{"formula": "LaHg3Al", "sg": "I4mm", "xc": "LDA", "atomic volume [Å3/atom]": 22.8}
{"formula": "CdPb2Se3", "sg": "P-3m1", "xc": "HISS+SOC", "computed band gap [eV]": 0.76}
{"formula": "rhombohedral KLu₂NbO₆", "sg": "R3, no. 146", "xc": "AM05", "remark": "doubtful", "electron effective mass m* [mₑ]": 3.38}
{"formula": "tetragonal CsRb₂KS₂", "sg": "P-4m2, no. 115", "case": "ε = +3.6% along [100], all other strain components zero", "xc": "DSH", "computed min. direct gap [eV]": 4.354}